Simulation summary

Formula & Space group & Case & Theory & Remark & Vacuum work function [eV] \\
\hline
tetragonal LaCoGeN (1 0 0) & #129 & d$_{slab}$ = 7.6 Å & r²SCAN+rVV10 & - & 3.14 \\
Ta3MnRu2 & P4/mmm & (110) surface, 8.6 Å film & DFT-PBEsol & - & 4.68 \\
CaRuCuSi2 & - & (100) film, about 8 Å thick, with Mg for the outermost Ca & DFT-PBEsol & - & 4.48 \\
MgInBi & F-43m & (110) surface, 7.4 Å film & SG4 & - & 3.88 \\
tetragonal Nb$_{2}$VAu (1 1 0) & #123 & d$_{slab}$ = 11.4 Å & DFT (r2SCAN) & - & 4.41 \\
SrMgAg & - & slab model of the (100) surface, roughly 8 angstroms thick, using the ordered phase's crystallographic axes, outermost silver atoms replaced by platinum & DFT (r2SCAN) & - & 3.39 \\
monoclinic HfTa$_{2}$Nb$_{2}$C$_{5}$ (0 0 1) & #12 & d$_{slab}$ = 10.0 Å & hybrid DFT (HSE06) & - & 3.72 \\
orthorhombic TiTaMo$_{3}$ (0 1 0) & #42 & d$_{slab}$ = 4.5 Å & DFT-PBEsol & - & 4.65 \\
rhombohedral Al$_{4}$HfZr$_{2}$C$_{6}$ (10-11) & #166 & d$_{slab}$ = 8.6 Å & r²SCAN+SOC & - & 4.06 \\
tetragonal Ta$_{2}$Ir$_{2}$AlSb (1 1 0) & #122 & d$_{slab}$ = 10.7 Å & DFT (LDA) & - & 4.63 \\
monoclinic Pt$_{2}$ZnSi$_{2}$ (1 1 0) & #12 & d$_{slab}$ = 4.1 Å & DFT-PBEsol & - & 4.67 \\
orthorhombic ZrSnSe$_{4}$ & #31 & 2D slab, 3 layers thick & r²SCAN+D3(BJ) & - & 6.14 \\
Ni2AuCuSn4 & P-3m1 & (10-10) surface, 7.0 Å film & AM05 & - & 3.98 \\
Rh2ZnSn4 & R-3m & (10-11) surface, 3.7 Å film & hybrid DFT (HSE06) & - & 4.32 \\
orthorhombic SrMg$_{4}$Ga$_{2}$ (1 0 0) & #65 & d$_{slab}$ = 11.3 Å & MS0 & - & 3.65 \\
rhombohedral FeRh$_{4}$Si$_{2}$ (0001) & #166 & d$_{slab}$ = 6.6 Å & DFT (r2SCAN) & - & 4.57 \\
tetragonal Mn$_{4}$Fe$_{2}$PtNi$_{3}$ (1 1 0) & #99 & d$_{slab}$ = 6.0 Å & DFT (r2SCAN) & - & 4.48 \\
ScAu4 & I4/m & (001) surface, 4.0 Å film & HSE03 & - & 4.42 \\
cubic CaMgYZn (1 1 0) & #216 & d$_{slab}$ = 5.2 Å & DFT (LDA) & - & 3.32 \\
monoclinic WSeTe & #12 & 2D slab, 1L & HLE17 & - & 5.83 \\
Ta$_{4}$Mo & - & slab model of the (001) surface, approx. thickness: 8 Å, orientation: {100} (parent cubic basis), substitution: Nb for outermost Ta & DFT (LDA) & - & 4.00 \\
hexagonal PtPd$_{5}$ (11-20) & #187 & d$_{slab}$ = 8.2 Å & hybrid DFT (HSE06) & - & 4.88 \\
cubic NbGe (0 0 1) & #198 & d$_{slab}$ = 10.2 Å & r²SCAN+SOC & - & 4.08 \\
monoclinic PdGa$_{3}$Sn (0 1 0) & #11 & d$_{slab}$ = 3.9 Å & DFT-PBEsol & - & 4.35 \\
monoclinic Hf$_{2}$S$_{3}$Te & #12 & 2D slab, 4 layers thick & rVV10 & - & 5.08 \\
CuSn2 & Fm-3m & (111) surface, 18.5 Å film & hybrid DFT (HSE06) & - & 4.25 \\
PtNi3Cu2Al4 & P3m1 & (11-20) surface, 4.0 Å film & DFT-PBEsol & - & 4.66 \\
monoclinic Y$_{6}$Bi$_{5}$Te (0 1 0) & #12 & d$_{slab}$ = 6.6 Å & hybrid DFT (HSE06) & - & 3.70 \\
Nb$_{4}$SiBi$_{2}$ & - & slab model of the (100) surface, roughly 10 angstroms thick, using the ordered phase's crystallographic axes, outermost niobium atoms replaced by tantalum & hybrid DFT (HSE06) & - & 4.46 \\
FePt2 & - & (10-10) film, about 13 Å thick & DFT (LDA) & - & 5.42 \\
SnO2 & - & Sb substituting for Sn in a sheet, 1 in 12 & DFT-PBEsol & doubtful & 5.24 \\
orthorhombic SrCuZn$_{3}$ (1 0 0) & #63 & d$_{slab}$ = 9.0 Å & DFT (r2SCAN) & - & 3.55 \\